Simulation summary

At the r2SCAN meta-GGA level, AgGaSiSe4 (P1, #1) shows a D_calc of 4.74 g cm⁻³, an energy relative to the most stable decomposition products of 19 meV/atom and a cohesion energy of 3.44 eV per atom. As measured, AgGaSiSe4 (orthorhombic) has a density of 5.003 g/cm³ (180 K, calculated from X-ray cell).